Calculated properties

Formula & Space group & System & Theory & Result \\
\hline
CoPtNi₅ & R3m & (112̄0) surface plane, 6.4 Å film & PBEsol & magnetic moment 0.83 μB/atom \\
Hf₆Fe₅Ni & Immm & - & r2SCAN & lowest optical phonon at the zone centre (negative if imaginary) 83.68 cm⁻¹ \\